Calculated properties

r²SCAN predicts that interstitial N (N_i) diffusion in Cu [Fm-3m] (rate-limiting transition state for 3D diffusion, N adjacent to 4 Cu) has a Bader charge of N of -1.01 e and a Bader volume of N of 8.9 Å³.

HSE06 gives the Si–C complex (Si_Ga–C_O) in β-Ga2O3 (global-minimum configuration found for each charge state) (remark: the pair may not be bound; not checked against measurements) a relaxation volume (charge +1, Fermi level at the valence band top) of 0.2 Å³, a relaxation volume (charge +1, Fermi level at the conduction band bottom) of 7.6 Å³, a slope of the formation energy with tensile biaxial strain in the (001) plane (charge +1, Fermi level at the valence band top) of -176 meV/% and a slope of the formation energy with tensile strain under uniaxial stress along [100] (charge +1, Fermi level at the valence band top) of -85 meV/%.

PBEsol predicts that interstitial H segregated to the (114)[1-10] STGB of C11b-structured MoSi2 (areal solute density 1/0.81 nm⁻²) (remark: not checked against measurements; the fracture surfaces are metastable) has a Rice-Wang change in the work of separation per solute atom (negative if embrittling) (solute left where the cleavage finds it) of -0.17 eV.

dielectric-dependent range-separated hybrid r2SCAN gives Si on B's site beside a vacancy of N in free-standing monolayer h-BN (remark: the conduction band edge is a weakly bound state; a charge is only barely stable; such values missed their lab check) a transition level below conduction band (+2/+1) of 7.67 eV.

r2SCAN+rVV10 gives Gd,Ga-codoped polar orthorhombic (Pca2_1) Hf0.5Zr0.5O2 with Gd on 6.25% and Ga on 6.25% of the cation sites and compensating vacancies on 3.12% of the O sites (no applied stress, one quasirandom Hf14Zr14Gd2Ga2O62 supercell, single-domain homogeneous reversal, Pbcm-mediated, O crossing from one side of the cation planes to the other) (remark: includes an atom's hop to another site) a mean travel of the anions relative to the cations of 0.765 Å and an effective charge of an anion over its travel of -2.02 e.

rev-vdW-DF2 predicts that CsCl-type RuSi [Pm-3m] has a shortest Ru-Ru distance of 2.931 Å, a shortest Ru-Si distance of 2.538 Å and a shortest Si-Si distance of 2.931 Å.

transition-state theory on r2SCAN+rVV10 gives bis(cyclopentadienyl)dimethylhafnium adsorbed on a full inhibitor layer of acetic acid (bound by AcOH → C2H3O2* + ½ H2; 7.4 per nm²), less one molecule per cell, on bare W(110) (1.48 nm² cell, gas at 10 Pa) (remark: not checked against measurements; with estimated vibrations) a log10 of the equilibrium fractional coverage by the intact molecule, ignoring reactions (250 °C) of -10.1.

optB88-vdW//r2SCAN+rVV10 gives an inhibitor layer of bis(dimethylamino)dimethylsilane (bound by SiMe2(NMe2)2 + H* → SiC4H12N* + C2H7N) on amorphous Al2O3 with 7.2 OH per 100 Å² of surface (A = 1.11 nm² per cell) (remark: r2SCAN+rVV10 missed its lab check on layers' densities and losses; one patch of a glass that a learned potential made; the full layer is bonded otherwise than a lone molecule; the slab has a lower form) a reaction energy per added molecule (from 0.9 to 1.8 per nm²) of -1.44 eV and a reaction energy per added molecule (from 1.8 to 2.7 per nm²) of -0.59 eV.